{"formula": "ordered Sn0.5Ge0.5Se", "sg": "P2_1/m", "case": "2D sheet, 1 layer", "xc": "PBE0@PBE", "calculated minimum direct band gap [eV]": 2.217}
{"formula": "MgSiP2", "sg": "Pna2_1", "case": "(010) slab, 8.1 Å film", "xc": "GGA-PBEsol", "electron affinity [eV]": 4.06}
{"formula": "ordered Sn1.5Ge0.5SiN4", "sg": "Pm", "case": "Vac_Si^× defect (site 1 of 2), 28-atom cell", "xc": "r2SCANh", "remark": "doubtful: the moment doesn't fit the electron count, so bands are partly filled on this k-mesh", "calculated maximum gap around the Fermi energy [eV]": 0.351, "calculated energy gap between occupied and unoccupied states [eV]": 0.000, "net μ_spin per cell [Bohr magnetons]": 3.25, "maximum spin magnetic moment on a single atom [Bohr magnetons]": 0.869}
{"formula": "β-Li3PO4", "sg": "Pmn21", "case": "Mn substituting for Li (site 1 of 2), 16.7% Mn", "xc": "r²SCAN", "remark": "doubtful: the cells may differ in a second way, such as a distortion that only some of them made, so their differences needn't come from the stated change", "maximum spin magnetic moment on a single atom [Bohr magnetons]": 4.048}
{"formula": "ordered Zr0.5Ti0.5WN", "sg": "Amm2", "case": "(010) slab, 14.1 Å film", "xc": "GGA-PBE", "remark": "doubtful: the cells may differ in a second way, such as a distortion that only some of them made, so their differences needn't come from the stated change", "electronic density of states near the Fermi level (within about 0.2 eV) [states/eV per atom]": 0.644}
{"formula": "Bi2Te3", "sg": "R-3m", "case": "2D sheet, 3 layers", "experiment": "bulk Bi2Te3 (R-3m): smallest direct gap = 0.18 eV", "xc": "r²SCAN", "calculated minimum direct band gap [eV]": 0.651}
{"formula": "ordered Mg0.75Zn0.25O", "sg": "R-3m", "case": "(11-20) slab, 7.5 Å film", "xc": "rigid-ion Morse (force field)", "surface energy per unit area [J/m^2]": 2.00}
{"formula": "ordered SnS1.75Te0.25", "sg": "P3m1", "case": "Al_Sn defect (site 4 of 4), 25% Al", "xc": "r²SCAN", "electronic density of states near the Fermi level (within about 0.4 eV) [states/eV per atom]": 0.282}
{"formula": "PtNiSi2", "sg": "Pmn21", "case": "(010) surface, 10.8 Å film", "xc": "MACE-MPA-0 (machine-learned potential)", "surface energy per unit area [J/m^2]": 1.67}
{"formula": "ScNbSe2Te2", "sg": "Pmn21", "case": "sheet, 1 layer", "xc": "PBE+D3(BJ)", "electron work function [eV]": 5.03}
{"formula": "ZrPtSi2", "sg": "Pmn21", "case": "(010) surface, 11.5 Å film", "xc": "r²SCAN", "electronic density of states near the Fermi level (within about 0.2 eV) [states/eV per atom]": 0.363}
{"formula": "monoclinic InGaO3", "case": "(100) slab, 19.1 Å film", "experiment": "bulk InGaO3 (β-Ga2O3 type, C2/m): band gap = 3.3 eV (approximate)", "xc": "PBE0@PBE", "calculated minimum direct band gap [eV]": 4.106}
{"formula": "Mg3SSe2", "sg": "P3m1", "xc": "PET-OMAD-S (machine-learned potential)", "formation energy per atom [eV/atom]": -1.27}
{"formula": "In5GaTe2Se4", "sg": "Cm", "case": "2D sheet, 2 layers", "xc": "r2SCAN+rVV10", "remark": "doubtful", "electron affinity [eV]": 4.63}
{"formula": "PbSiGe2", "sg": "P-4m2", "case": "Ga_Si defect, 1 in 8", "xc": "GGA-PBEsol", "substitutional energy [eV]": -0.31}
{"formula": "NbAs2", "sg": "I4/mmm", "case": "As_Nb^× defect, 27-atom cell", "xc": "GGA-PBE", "electronic density of states near the Fermi level (within about 0.4 eV) [states/eV per atom]": 0.435}
{"formula": "GaBP2", "sg": "P-4m2", "xc": "HSE06@PBE", "calculated minimum direct band gap [eV]": 1.088}
{"formula": "ordered In0.5Ga0.5P", "sg": "P3m1", "case": "(11-20) slab, 6.1 Å film", "xc": "MACE-MPA-0 (machine-learned potential)", "surface energy per unit area [J/m^2]": 0.52}
{"formula": "antiferrodistortive SrTiO3", "case": "(100) slab, 5.5 Å film", "xc": "PET-OMAD-S (machine-learned potential)", "surface energy per unit area [J/m^2]": 0.96}
{"formula": "Mg2Hg", "sg": "Pnma", "xc": "GGA-PBEsol", "electronic density of states near the Fermi level (within about 0.4 eV) [states/eV per atom]": 0.329}
{"formula": "CdI2-type TiTe2", "case": "2D sheet, 2 layers", "xc": "r2SCAN+D3(BJ)", "cleavage energy Ecl [J/m^2]": 0.44}
{"formula": "Y2Sc2InN5", "sg": "C2/m", "case": "(100) slab, 4.8 Å film", "xc": "r²SCAN", "remark": "doubtful: it includes the strain energy of another functional's geometry", "surface energy per unit area [J/m^2]": 3.23}
{"formula": "rhombohedral InSe", "experiment": "band gap = 1.29 eV (γ)", "xc": "GW (G0W0 from PBE)", "calculated energy band gap [eV]": 0.77}
{"formula": "InGaSe2", "case": "sheet", "xc": "GGA-PBE", "remark": "doubtful", "electron affinity [eV]": 3.85}